First-principles data

orthorhombic AlPtEr [No. 62], (001) surface plane, Er termination above Pt by DFT-r2SCAN -> E_vac − E_F 3.3 eV
HfTiO4 [I41/a], Al on Hf's site by r2SCAN with HSE06 band edges -> ZPL position for electron capture by a center of charge 0 4.09 eV, lattice reorganization energy λ (e⁻ capture, initial q = 0) 1.17 eV, average vibrational quantum for electron capture by a centre of charge 0 58 meV, classical energy barrier to non-radiative electron capture by the defect in charge state 0 1.82 eV, luminescence band maximum for radiative capture of an electron by the defect with charge 0 2.92 eV, FWHM at 300 K of the luminescence from electron capture by a centre of charge 0 0.68 eV
rhombohedral LaSb5O12 [No. 166], substitutional Cl on the O site, Wyckoff site 18h, x = 0.13, y = 0.87, z = 0.72 by r2SCAN with HSE06 band edges -> charge-state transition level (+1/-1) referenced to the VBM 3.45 eV, charge-state transition level (+1/-1) under the CBM 1.25 eV
CaNiIn5 [P4/mmm], (112) surface, ending in 2 In over CaNiIn by DFT-r2SCAN -> surface energy σ 0.7 J/m2
monoclinic ZnLu2O4 [No. 12], (311) surface plane, 2 Lu termination above ZnO4 by DFT-r2SCAN -> out-of-plane displacement of outer lutetium atoms (positive away from the slab centre) -0.30 Å
carborundum, interstitial Hf diffusion, 3C, q=+4 by RPA+ on r2SCAN's orbitals (remark: r2SCAN's own value at that k-point differs by 0.42 eV from that with the cell's usual sampling, so the defect's levels disperse or its state differs; this method missed its lab check) -> barrier to long-range migration in 3D 2.39 eV
monoclinic ordered CuInSe0.5S1.5 [No. 5], (001) surface plane, Cu termination above S, from the bulk band edges by DFT-HSE06 -> IP 5.8 eV
cubic Mg4P6N12S [No. 217], substitutional F on the S site, optimal growth conditions for forming the defect by r2SCAN with HSE06 band edges -> midgap formation energy 0.70 eV
monoclinic ordered AgGaSe0.5S1.5 [No. 5], missing S atom, 4c position, (x, y, z) = (0.25, 0.23, 0.29), growth chemical potentials minimizing the defect's E_form by r2SCAN with HSE06 band edges -> midgap formation energy 1.49 eV
BeO [P63mc], Ag migration by the interstitial mechanism, wurtzite, charge +1 by DFT-r2SCAN (remark: In r2SCAN a form with the displaced host atom further from the guest, or the host further rearranged, lies up to 0.2 eV below the lowest compact form) -> E_m in the (0 0 1) plane 0.84 eV, three-dimensional diffusion barrier (upper limit) 1.18 eV
cubic Zn3Ni2Ge [No. 227], (111) surface plane, Ni termination above 3 Ge and, on the other side, 3 Zn termination above 3 Ni by DFT-r2SCAN -> mean E_surf 1.43 J/m2, average of the principal surface stresses (mean of both faces, tension positive) 1.9 N/m
monoclinic bismuth oxyselenide [No. 15], missing O atom by DD-RSH-CAM (remark: further charges may be stable) -> charge-state transition level (+2/0) referenced to the VBM 1.54 eV, charge-state transition level (+2/0) under the CBM 0.11 eV
tetragonal Zn5ScCa4 [No. 123], (001) surface plane, Ca termination above Zn by DFT-r2SCAN -> E_vac − E_F 3.2 eV
orthorhombic ordered Mg0.5Zn0.5Se [No. 26], missing Mg atom by DFT-HSE06 (remark: further charges may be stable) -> charge-state transition level (+2/0) referenced to the VBM 0.75 eV, charge-state transition level (+2/0) under the CBM 2.25 eV, charge-state transition level (0/-1) referenced to the VBM 1.16 eV, charge-state transition level (0/-1) under the CBM 1.84 eV, charge-state transition level (-1/-2) referenced to the VBM 1.17 eV, charge-state transition level (-1/-2) under the CBM 1.83 eV
trigonal barium tetragermanate [No. 150], (10-10) surface plane, GeO2 termination above GeO2, from the bulk band edges by DFT-r2SCAN -> IP 8.5 eV
orthorhombic CoMoB [No. 62], (210) surface plane, B termination above Mo by DFT-r2SCAN -> out-of-plane displacement of outer boron atoms (positive away from the slab centre) -0.13 Å
MgHgS2 [P3m1], self-trapped hole by DFT-r2SCAN (remark: no self-trapped carrier was found) -> energy gain upon self-trapping 0.00 eV
cubic trisodium trithioarsenite [No. 198], S-on-As antisite by DFT-HSE06 -> charge-state transition level (+1/-1) referenced to the VBM 1.65 eV, charge-state transition level (+1/-1) under the CBM 1.78 eV
hexagonal lanthanum indium oxide [No. 185], (21-30) surface plane, In0.5O (out of LaInO3) termination above half a layer of O, LaIn0.5O (out of LaInO), half a layer of O and LaInO3, from the bulk band edges by DFT-r2SCAN -> IP 5.8 eV
monoclinic Cd3Se2S [No. 9], substitutional Dy on the Cd site, site at 0 0.08 0, multiplicity 4, Wyckoff letter a by DFT-HSE06 (remark: 4f levels left out) -> charge-state transition level (+1/0) referenced to the VBM 1.67 eV, charge-state transition level (+1/0) under the CBM 0.02 eV
SmNiO3 [Pnma], (010) surface, ending in O over Ni by DFT-r2SCAN -> E_vac − E_F 6.6 eV
monoclinic ordered In0.75Al0.25N [No. 8], (010) surface plane, In3AlN4 termination above In3AlN4, from the bulk band edges by DFT-r2SCAN -> IP 5.4 eV
Fe5Co [P-3m1], (10-10) surface, ending in 2 Fe over FeCo by DFT-r2SCAN -> surface energy σ 2.7 J/m2
tetragonal InMg2CuS4 [No. 121], Mg-on-In antisite, optimal growth conditions for forming the defect by r2SCAN with HSE06 band edges (remark: further charges may be stable) -> defect formation energy at the valence band maximum (q = 0) 1.00 eV, defect formation energy at the valence band maximum (q = -1) 1.65 eV